DFT results

At the r2SCAN+SOC level, Ba2GeNAs (P21/m) (remark: doubtful: it includes the strain energy of another functional's geometry) shows a ΔHf of -0.9 eV per atom.
According to r2SCAN meta-GGA, the neutral Ga vacancy (site 3 of 3) in Ga6AlAs7 (Imm2) (28 atoms/cell) has an average outward displacement of the defect's nearest neighbors of -0.171 Å and a maximum host-atom displacement of 0.265 Å.